| compound | symmetry | method | formation energy per atom [eV atom⁻¹] | measured |
|---|---|---|---|---|
| MgSc2ZrTe6 | P-31m | r2SCAN+rVV10 | -1.2 | - |
| BaAsO3 | P21/c | r²SCAN | -2.1 | - |
| LiTlSiO4 | Pnma | r²SCAN | -2.1 | - |
| YHgInS4 | Imma | r²SCAN | -1.2 | - |
| Nb2Re4Ni6P11S2 | R3m | r²SCAN | -0.5 | - |
| Au | R-3m | r2SCAN+rVV10 | 0.1 | - |
| Sc2V2O7 | Fd-3m | HSE | -3.1 | - |
| Pb26SiS27 | R3m | r2SCAN+rVV10 | -0.6 | - |
| Hf9Ti3Os8Pd8 | C2/m | r²SCAN | -0.7 | - |
| Er5Ni2Ru4Sn4Si4Te2 | I4/mmm | r²SCAN | -0.9 | - |
| Mg2Ti3Pd17Au6 | R-3m | r²SCAN | -0.5 | - |
| Ba9Ir2 | Im-3 | r2SCAN+rVV10 | -0.1 | - |
| LiCuIn2S4 | I-4 | r²SCAN | -0.9 | - |
| Cd2Al2Te5 | C2 | HSE06+D3 | -0.5 | - |
| scheelite-type PbMoO4 | - | HSE | -1.8 | formation enthalpy -1051.9 kJ/mol, or -1.817 eV/atom (wulfenite, 298.15 K) |
| AgSbO3 | F-43m | r²SCAN | -1.2 | - |